Within optPBE-vdW, tetragonal Ga4LiMgRh8Zn2 (No. 139) (remark: doubtful: it includes the strain energy of another functional's geometry) is found to have an energy of mixing from MgRh4ZnGa2 and LiRh4ZnGa2 in the P4/mmm structure of -0.781 meV/atom.
A neutral F interstitial (F_i) in triclinic AsIn2N (No. 1) (24-atom simulation cell) was studied in PBEsol+D3, where its theoretical gap between filled and empty levels equals 0.000 eV.
Within r²SCAN+D3(BJ), trigonal S2Te4Zr3 (No. 156) (remark: doubtful) is found to have a density of states within about 0.4 eV of the Fermi level of 0.193 states/eV per atom.
A (1 1 0) slab of tetragonal CuPtZr4 (No. 123) (4.6 Å thick film) was studied in r²SCAN, where its mean distance to the nearest neighbour equals 2.650 Å, its distance between the film's outermost nuclei equals 2.284 Å and its shortest distance between two atoms equals 2.616 Å.
Within GAM, the (100) surface of LaAg2Al2 (P4/nmm) (8.8 Å film) is found to have a theoretical band gap of 0.00 eV.
Within r²SCAN, an Al-for-Ge substitution (Al_Ge) in hexagonal CoGeMn (1-in-12 replacement) is found to have a density of states within about 0.4 eV of the Fermi level of 0.484 states/eV per atom, a spin polarisation near the Fermi level of -7.28 %, a net spin moment of the cell of 51.46 μB and a largest spin moment on one atom of 3.650 μB.
Within r²SCAN+rVV10, monoclinic Cu2SSe3SiZn (No. 8) is found to have an energy of formation of -0.53 eV per atom.
Within PBEsol, a (1 1 0) slab of monoclinic Br4Cl2RuTl2 (No. 12) (11.3 Å thick film) is found to have a net moment of 0.22 μB per atom.
A (1 1 0) slab of cubic MgRh2Si (No. 225) (10.5 Å thick film) was studied in HSE06 (remark: doubtful), where its work function equals 4.24 eV.
Within HSE06, the (010) surface of ZrPt6Zn5 (Cmmm) (12.0 Å film) is found to have a theoretical band gap of 0.00 eV.
Within PBEsol, a (1 1 0) slab of tetragonal MoNb2W (No. 123) (4.5 Å thick film) is found to have a surface energy of 2.95 J/m².
cubic AgAlScZn (No. 216) was studied in LDA (remark: doubtful: it includes the strain energy of another functional's geometry), where its energy of formation equals -0.39 eV per atom.